First-principles data

RPBE gives the Ce2Ni12P7 (10-10) surface in P-6 a H adsorption energy (RPBE) of -0.58 eV, a S adsorption energy (RPBE) of -2.13 eV and a difference in energy of adsorption (H minus S) at the GGA-RPBE level of 1.55 eV.
RPBE predicts that the NbPd6Al (001) surface in P4/mmm (slab: large) has a H adsorption energy (RPBE) of -0.13 eV, a S adsorption energy (RPBE) of -1.654 eV and a difference in energy of adsorption (H minus S) at the GGA-RPBE level of 1.53 eV.
RPBE predicts that the (01-11) surface of In2Te in P-3m1 (remark: relaxed again to an a axis 8% longer than its try's) has a H adsorption energy (RPBE) of 0.81 eV.
RPBE gives the (001) surface of HfMoN in P4/nmm a H adsorption energy (RPBE) of 0.44 eV.
RPBE predicts that the (10-10) surface of CuRu2O6 in P321 has a H adsorption energy (RPBE) of -0.87 eV, a CH3 adsorption energy (RPBE) of 0.48 eV and a ΔE(*H) − ΔE(*CH3) (GGA-RPBE) of -1.35 eV.
RPBE predicts that the Nb2PdBe3 (10-10) surface in P63/mmc has a H adsorption energy (RPBE) of -0.68 eV, a S adsorption energy (RPBE) of -2.34 eV and a difference in energy of adsorption (H minus S) at the GGA-RPBE level of 1.66 eV.
RPBE predicts that the K2Au3Pb (001) surface in Pmma (remark: relaxed again to a volume 11% larger than its try's) has a H adsorption energy (RPBE) of 0.14 eV, an O adsorption energy (RPBE) of 0.07 eV and a difference in energy of adsorption (H minus O) at the GGA-RPBE level of 0.07 eV.
RPBE gives the Co2MnGa (100) surface in P4/mmm (slab: large) a H adsorption energy (RPBE) of -0.67 eV, a S adsorption energy (RPBE) of -2.47 eV and a difference in energy of adsorption (H minus S) at the GGA-RPBE level of 1.80 eV.
RPBE gives the L12-ordered CrPt3 (111) surface a H adsorption energy (RPBE) of -0.41 eV, a S adsorption energy (RPBE) of -1.495 eV and a difference in energy of adsorption (H minus S) at the GGA-RPBE level of 1.09 eV.
RPBE predicts that the Mn5Fe (010) surface in Cmmm (remark: relaxed again to a b axis 16% longer than its try's) has a H adsorption energy (RPBE) of -0.60 eV, an OH adsorption energy (RPBE) of -1.02 eV and a ΔE(*H) − ΔE(*OH) (GGA-RPBE) of 0.42 eV.
RPBE predicts that the (210) surface of NbNiSi in Pnma has a H adsorption energy (RPBE) of -0.63 eV, a S adsorption energy (RPBE) of -1.87 eV and a difference in energy of adsorption (H minus S) at the GGA-RPBE level of 1.24 eV.
RPBE gives the Zr3InC (010) surface in Cmcm a H adsorption energy (RPBE) of -0.61 eV.